DFT results

According to DFT-HSE06, a neutral Ga vacancy defect (Vac_Ga) (site 1 of 2) in ScInGaN₃ [P3m1] (36-atom simulation cell, with respect to the elemental phases) (remark: doubtful: it includes the strain energy of another functional's geometry) has a formation enthalpy of 7.07 eV. At the DFT-PBEsol level, a neutral Mg vacancy defect (Vac_Mg) in MgPd₅Te [P4/mmm] (28-atom simulation cell, with respect to the elemental phases) shows a formation enthalpy of 3.59 eV. At the DFT-PBEsol level, a neutral In vacancy defect (Vac_In) in InAuCuBi [P3m1] (36-atom simulation cell, with respect to the elemental phases) shows a formation enthalpy of 1.47 eV. According to r2SCAN+D3(BJ)-ATM, a neutral K interstitial in K3BiAs6Se12 [P-3] (44-atom cell, from the pure elements) (remark: doubtful: it includes the strain energy of another functional's geometry) has a formation enthalpy of -0.39 eV. At the DFT-HSE06 level, neutral H in an interstitial position (Hᵢ) in Rb₂Pt₃S₄ [Fmmm] (36-atom simulation cell, with respect to the elemental phases) (remark: doubtful: it includes the strain energy of another functional's geometry) shows a formation enthalpy of 1.85 eV. At the MACE-MPA-0 (machine-learned potential) level, a neutral U vacancy in Cs2UO2Cl4 [C2/m] (36-atom cell, from the pure elements) shows a formation enthalpy of 13.89 eV. At the MACE-MPA-0 (machine-learned potential) level, a neutral O vacancy defect (Vac_O) (site 6 of 6) in KZnB₃O₆ [P1̄] (44-atom simulation cell, with respect to the elemental phases) shows a formation enthalpy of 6.21 eV. At the AM05 level, a neutral Si vacancy defect (Vac_Si) (site 2 of 9) in WCo₄NiSi₉ [R3m] (45-atom simulation cell, with respect to the elemental phases) (remark: doubtful: it includes the strain energy of another functional's geometry) shows a formation enthalpy of 2.80 eV. According to MS2, a neutral Ni vacancy defect (Vac_Ni) (next to 3 Mo, 2 Ni and 5 Si) in MoNi₂Si₃ [Pmc2₁] (24-atom simulation cell, with respect to the elemental phases) (remark: doubtful: it includes the strain energy of another functional's geometry) has a formation enthalpy of 2.11 eV. At the DFT-HSE06 level, a neutral In vacancy defect (Vac_In) (site 4 of 4) in In₄Al₂P₃As₃ [Pmm2] (24-atom simulation cell, with respect to the elemental phases) (remark: doubtful: it includes the strain energy of another functional's geometry) shows a formation enthalpy of 3.28 eV. At the r2SCAN+rVV10 level, a neutral Al vacancy defect (Vac_Al) (next to 2 Al and 10 Ni) in Ni₇Al₃ [C2/m] (30-atom simulation cell, Ni-rich chemical potentials) shows a formation enthalpy of 1.84 eV. According to DFT-HSE06, neutral antisite In on the Pt sublattice (In_Pt) (site 1 of 3) in Pt₅In₂ [Cccm] (28-atom simulation cell, Pt-rich chemical potentials) (remark: doubtful: it includes the strain energy of another functional's geometry) has a formation enthalpy of 1.69 eV.